vdW-DF-cx gives L12 FePd₃ (ISPIN = 1) an electronic density of states near the Fermi level (within about 0.4 eV) of 2.200 states/eV per atom and a relative energy vs. the run started from ferromagnetic order of 1332 meV per Fe atom.
TM gives BiGa₂MnO₈ [Cmmm] an electronic density of states near the Fermi level (within about 0.4 eV) of 0.234 states/eV per atom, a spin polarization around the Fermi energy of 78.50 % and a largest single-site spin moment (m_max) of 2.384 Bohr magnetons.